Calculated properties

Task: estimate the OFR2 result for La3P2Te (space group Immm).
Answer: volume per atom 28.9 Å³/atom

Q: What does r2SCAN+D3(BJ) give for SeTe2 (space group P1)?
A: The volume per atom is 31.8 Å³/atom.

Task: estimate the DFT (PBEsol) result for Ga3In3Y2P8 (space group P3m1).
Answer: volume per atom 24.5 Å³/atom

Q: What does PET-OMat-S (machine-learned potential) give for ZnTi4SiC2 (space group P-6m2)?
A: The volume per atom is 13.4 Å³/atom.